First-principles data

HSE06+SOC predicts that wide sample 9 of the Si/amorphous Ti0.50Si0.50 junction with Si replaced by S at site 1 of the film (coordination shell of 2 Ti and 2 Si) has an E_seg (bulk → site) of -2.34 eV and a change in electron Schottky barrier height of -0.127 eV.